Within r2SCAN-D4//ωB97X-D3(BJ), the gas-phase dissociative electron attachment e⁻ + SnOBr → SnBr + O⁻ (remark: not checked against measurements) is found to have a 0 K thermochemical threshold energy of 2.07 eV. the gas-phase dissociative ionization e⁻ + InMe2I → InMeI + CH3⁺ + 2 e⁻ was studied in B2GP-PLYP-D3(BJ)//ωB97X-D3(BJ) (remark: not checked against measurements), where its 0 K thermochemical threshold energy equals 12.31 eV. Within B2GP-PLYP-D3(BJ)//ωB97X-D3(BJ), the gas-phase dissociative electron attachment e⁻ + Et2S2 → CH3CH2SS + C2H5⁻ (parent molecule: diethyl disulfide) (remark: not checked against measurements) is found to have a 0 K thermochemical threshold energy of 2.71 eV. dissociative ionization of gaseous GeF4(NH3) to GeF4⁺ + NH3 + 2e⁻ by electron impact was studied in PBE0-D3(BJ)//ωB97X-D3(BJ) (remark: not checked against measurements), where its 0 K thermochemical threshold energy equals 15.25 eV. Within B2GP-PLYP-D3(BJ)//ωB97X-D3(BJ), dissociative electron attachment to gas-phase ICl2 yielding Cl⁻ and ICl (remark: not checked against measurements) is found to have a 0 K thermochemical threshold energy of -2.65 eV. the gas-phase dissociative electron attachment e⁻ + Fe(CO)3(SMe2) → Fe(CO)3⁻ + Me2S was studied in PBE0-D3(BJ)//ωB97X-D3(BJ) (remark: not checked against measurements; a ground state's spin is unsure), where its 0 K thermochemical threshold energy equals -0.30 eV. the gas-phase dissociative electron attachment e⁻ + MoO2Cl(NMe2) → MoO2Cl + NMe2⁻ was studied in r2SCAN-D4//ωB97X-D3(BJ) (remark: not checked against measurements), where its 0 K thermochemical threshold energy equals 3.23 eV. Within B2GP-PLYP-D3(BJ)//ωB97X-D3(BJ), dissociative electron attachment to gas-phase AlH2(NiPr2) yielding H⁻ and AlH(NiPr2) (remark: not checked against measurements) is found to have a 0 K thermochemical threshold energy of 3.05 eV.